First-principles data

Compound; Space group; Case; Theory; Result; observed
tetragonal Sr2PdTeO6; No. 87; -; PBEsol; "density 6.331 g/cm³; mean distance to the nearest neighbour 2.097 Å; lattice constant a 5.391 Å; lattice constant c 9.118 Å; mean distance from the Pd site to its 6 nearest neighbours 2.216 Å"; -
tetragonal CaSnZnO3; No. 99; -; rev-vdW-DF2; "density 4.827 g/cm³; mean distance to the nearest neighbour 2.133 Å; lattice constant a 3.941 Å; lattice constant c 12.06 Å; mean distance from the Ca site to its 4 nearest neighbours 2.266 Å"; -
rhombohedral BiTiO3; No. 160; -; r2SCAN; "density 7.971 g/cm³; mean distance to the nearest neighbour 2.036 Å; lattice constant a 5.618 Å; lattice constant c 6.971 Å; mean distance from the Ti site to its 6 nearest neighbours 2.001 Å"; -
rhombohedral ordered AlP0.5Sb0.5; No. 160; -; PBEsol; "density 3.496 g/cm³; mean distance to the nearest neighbour 2.448 Å; lattice constant a 4.101 Å; lattice constant c 20.22 Å; mean distance from the Al site to its 4 nearest neighbours 2.521 Å"; -
tetragonal strontium carbide; -; -; PBE; "density 3.194 g/cm³; mean distance to the nearest neighbour 1.767 Å; lattice constant a 4.128 Å; lattice constant c 6.813 Å; mean distance from the Sr site to its 10 nearest neighbours 2.944 Å"; density = 3.19 g/cm³ (pycnometry), a = 4.11, c = 6.68 Å (tetragonal)
HgGa2As2; Cmmm; -; r2SCAN; "density 7.817 g/cm³; mean distance to the nearest neighbour 2.671 Å; lattice constant a 3.828 Å; lattice constant b 19.67 Å; lattice constant c 2.764 Å; mean distance from the Hg site to its 6 nearest neighbours 2.833 Å"; -
β′-AuZn; -; -3.6% biaxial strain in the (001) plane; PBEsol; "density 14.22 g/cm³; mean distance to the nearest neighbour 2.718 Å; shortest distance from Zn to its first shell of neighbours 2.718 Å; longest distance from Zn to its first shell of neighbours 2.718 Å; strain normal to the (001) plane 7.596 %"; -
tetragonal LuAu2; No. 139; -; PBEsol; "density 16.32 g/cm³; mean distance to the nearest neighbour 2.929 Å; lattice constant a 3.620 Å; lattice constant c 8.833 Å; mean distance from the Lu site to its 10 nearest neighbours 2.949 Å"; a = 3.623, c = 8.875 Å (MoSi2 type)